r2SCAN+rVV10//rev-vdW-DF2 run on the reaction MoF6* + B* → MoF5* + BF* on Mo(110) precovered with 23.2 B per nm², 1.12 nm² cell (remark: the same calculation in rev-vdW-DF2 missed its lab check on clean surfaces' barriers; a ligand has nearly left the adsorbed molecule; only an estimate, as no saddle converged; the top lies below the separated reactants or products) finished: reverse activation barrier from the separately adsorbed products = 1.96 eV